Q: What does DFT (PBEsol) give for BaLaTe2 (space group No. 166)?
A: The bulk modulus is 45 GPa.

Q: What does PET-OMat-S (machine-learned potential) give for Zr2WAu (space group No. 225)?
A: The bulk modulus is 153 GPa.

Task: estimate the PET-OMat-S (machine-learned potential) result for ordered Lu2P0.5As0.5Bi (space group No. 10).
Answer: bulk modulus 70 GPa

Q: What does SevenNet-l3i5 (machine-learned potential) give for AlIn3AsBi3 (space group Pmm2)?
A: The bulk modulus is 41 GPa.

Task: estimate the PET-MAD-S 1.6 (machine-learned potential) result for ordered Ag2AuTa0.5Nb0.5Se2S2 (space group No. 25).
Answer: bulk modulus 24 GPa

Q: What does MACE-MPA-0 (machine-learned potential) give for Ti4TaRu3Al2 (space group No. 99)?
A: The bulk modulus is 154 GPa.

Q: What does DFT (PBEsol) give for LiZn2GaO4 (space group No. 121)?
A: The bulk modulus is 117 GPa.

Q: What does DFT (PBEsol) give for CaCdHgF6 (space group Imm2)?
A: The bulk modulus is 98 GPa.

Task: estimate the SevenNet-0 (machine-learned potential) result for Mn3PtN (space group P-4m2) (remark: doubtful).
Answer: bulk modulus 150 GPa

Q: What does PET-OMat-S (machine-learned potential) give for Hf2IrCo3 (space group No. 166)?
A: The bulk modulus is 188 GPa.

Q: What does PET-OMat-S (machine-learned potential) give for Al2ScSn (space group No. 123)?
A: The bulk modulus is 72 GPa.

Q: What does PET-OMat-S (machine-learned potential) give for YNi3Zn2 (space group Cmmm)?
A: The bulk modulus is 122 GPa.